First-principles data

Within HISS, an O vacancy with added H and F near the interface of orthorhombic Hf0.5Zr0.5O2(100) on amorphous SiO2 (0.3 Å into the orthorhombic Hf0.5Zr0.5O2 from interface 1) (remark: one site in one model; a metastable level in HSE06; the same calculation in HSE06 missed its lab check) is found to have an ε(+2/+1) − E_VBM (orthorhombic Hf₀.₅Zr₀.₅O₂) of 5.46 eV, an ε(+1/0) − E_VBM (orthorhombic Hf₀.₅Zr₀.₅O₂) of 2.97 eV, an ε(0/-1) − E_VBM (orthorhombic Hf₀.₅Zr₀.₅O₂) of 5.86 eV and an ε(-1/-2) − E_VBM (orthorhombic Hf₀.₅Zr₀.₅O₂) of 5.85 eV.
Within DFT-HSE06, an O vacancy near the interface of orthorhombic Hf0.5Zr0.5O2(100) on amorphous Al2O3 (0.8 Å into the orthorhombic Hf0.5Zr0.5O2 from interface 1, at a site bonded to 1 Al + 1 Hf + 1 Zr) (remark: one site in one model; this method missed its lab check) is found to have an ε(+2/+1) − E_VBM (orthorhombic Hf₀.₅Zr₀.₅O₂) of 4.49 eV, a (+2/+1) CTL below the CBM of orthorhombic Hf₀.₅Zr₀.₅O₂ of 1.08 eV, a (+2/+1) charge transition level above the a-Al₂O₃ VBM of 4.17 eV, a CTL (+2/+1) depth below the a-Al₂O₃ CBM of 1.26 eV, an ε(+1/0) − E_VBM (orthorhombic Hf₀.₅Zr₀.₅O₂) of 4.63 eV and a (+1/0) CTL below the CBM of orthorhombic Hf₀.₅Zr₀.₅O₂ of 0.93 eV.